Simulation summary

Formula; Case; Functional; Remark; ²⁷Al Fermi contact coupling A_iso [MHz]; b(²⁷Al) = (A∥ − A_iso)/2 [MHz]
wurtzite aluminum nitride; Ge(Al)–Ti(Al), charge -1, spin 1/2, about Cs symmetry, nucleus: Al with 4 N at 1.88 to 1.90 Å, 3.05 Å from the atom with the most spin, mean of 2 alike; HSE06 hybrid DFT; the isotropic part lacks core polarization; 10.7; -0.42
sapphire (alumina); C(Al)–Zr(Al), charge -1, spin 1/2, about C1 symmetry, nucleus: Al with 6 O at 1.81 to 1.97 Å, 2.68 Å from the atom with the most spin; r²SCAN on HSE06 geometries; "this charge is never the stable one; the isotropic part lacks core polarization"; 62.2; 2.87